DFT results

| Formula | Symmetry | System | Theory | Remark | Result |
|---|---|---|---|---|---|
| amorphous Ga2O3 | - | Ga atom (bonded to 4 O at 1.82 to 1.87 Å) (the lower in coupling of 2 such), defect-free, quenched sample 5 | r²SCAN | such values missed their lab check; a learned potential made the glass | ⁷¹Ga quadrupolar coupling constant C_Q 7.7 MHz; quadrupolar asymmetry parameter η_Q 0.85 |
| threefold-coordinated Ga atom with one dangling bond and three N neighbours, near the interface between SiO2 and the polar faces of Al0.25Ga0.75N | - | 0.6 Å into the Al0.25Ga0.75N from interface 1, the metal face, (0001), of Al0.25Ga0.75N against SiO2, total charge 0, reaction: Ga• + HCl → Ga-Cl + H | LC-ωPBE | one path at one site in one model; not checked against measurements | reaction energy at infinite separation of reactants and products -0.08 eV |
| wurtzite AlN with Ga on 8.33% of the cation sites and La on 8.33% of the cation sites | - | stress-free, one quasi-random Al40Ga4La4N48 cell | HSE06 on r²SCAN+rVV10 geometries | this method missed its lab check | calculated electronic band gap (counting any defect levels) 3.74 eV |
| AlV2C | No. 194 | point defect N_i, under 1 bar of N2, if no compound forms | RPBE on rescaled r²SCAN geometries | not checked against measurements | common logarithm of the equilibrium N-to-host atom ratio in solid solution at 100 °C -2.2; common logarithm of the equilibrium N-to-host atom ratio in solid solution at 400 °C -3.5; common logarithm of the equilibrium N-to-host atom ratio in solid solution at 800 °C -4.1 |
| individual Al adatom on Mo(110) at +1.5% (tensile) in-plane biaxial strain | - | - | GGA-PBEsol | not checked against measurements | activation energy for adatom hopping along the easiest direction 0.467 eV |
| C on Ga's site with added H near the interface of Al2O3 on GaN(0001) | - | 1.3 Å into the GaN from interface 1, the Ga face, (0001), of GaN against Al2O3 | TASK | one site in one model; one charge is only metastable; the same calculation in HSE06 missed its lab check | ε(0/-1) − E_VBM, GaN 3.29 eV |
| alpha-quartz SiO2 | - | Mg_Si-Cu_i associate, charge +2, spin 3/2, about C1 symmetry, nucleus: Si with 4 O at 1.59 to 1.68 Å, 1.68 Å from the atom with the most spin | DD-PBE0 on HSE06 geometries | - | N↑ − N↓ in the atom's Voronoi cell -0.011 electrons |
| gas-phase ligand exchange TaH3Cp2 + AlH3 → TaH4Cp + AlH2Cp | - | - | transition-state theory with Eckart tunneling on r²SCAN-D4//ωB97X-D3(BJ) | not checked against measurements; in ωB97M-V at 300 °C it's limited by the products' separation, so only an upper bound; part of the path wasn't followed, so the barrier may be higher | base-10 logarithm of the limiting high-pressure rate constant k_∞ in cm³ molecule⁻¹ s⁻¹ at 100 °C -30.8; base-10 logarithm of the limiting high-pressure rate constant k_∞ in cm³ molecule⁻¹ s⁻¹ at 200 °C -25.5; base-10 logarithm of the limiting high-pressure rate constant k_∞ in cm³ molecule⁻¹ s⁻¹ at 300 °C -22.0; base-10 logarithm of the limiting high-pressure rate constant k_∞ in cm³ molecule⁻¹ s⁻¹ at 400 °C -19.6 |